Computed values

ordered In0.5Ga0.5P (P3m1), -1.2% isotropic strain within the (0001) plane | GW (G0W0@LDA) | calculated bandgap: 1.39 eV; vs observed: unstrained In0.5Ga0.5P (alloy, F-43m): band gap = 1.85 eV (direct)
TiCo (Pm-3m), (001)-plane biaxial strain: -4.5%, cell clamped out of plane | DFT (LDA) (remark: not the ground state) | calculated bandgap: 0.00 eV; vs observed: unstrained TiCo (Pm-3m): band gap = 0 eV (a metal, no gap)
CsCl-type CsAu (Pm-3m) | hybrid DFT (HSE06) | calculated bandgap: 1.27 eV; vs observed: optical gap = 2.5 eV (strong excitonic absorption threshold, weaker absorption at lower energies, optical absorption)
Mg4GeHfO8 (P3m1) | DFT (PBEsol) | calculated bandgap: 3.44 eV
ordered Sn0.25Si0.75O2 (Cmmm) | HSE06@PBE | calculated bandgap: 5.39 eV
La3Y3TaNbO14 (P1), -0.8% isotropic strain within the (001) plane | DFT (PBEsol) | calculated bandgap: 3.13 eV
ScGe2SbSe5 (P3m1) | rev-vdW-DF2 | calculated bandgap: 0.59 eV
C (Fd-3m) | r²SCAN+rVV10 | calculated bandgap: 4.30 eV; vs observed: band gap = 5.45 eV (diamond)
ordered Cd0.5Mg0.5S (Cm) | DFT (PBEsol) | calculated bandgap: 1.98 eV
As2Te3, atomically thin sheet, biaxial strain ε∥ = +0.8% | r²SCAN+D3(BJ) | calculated bandgap: 0.71 eV
ordered W0.5Mo0.5O3 (P4cc), uniaxial strain ε = -1.5% along [001] | AM05 | calculated bandgap: 0.57 eV
SnPbZrNbO6 (P4mm), under an applied pressure of 5 GPa | revTPSS | calculated bandgap: 0.00 eV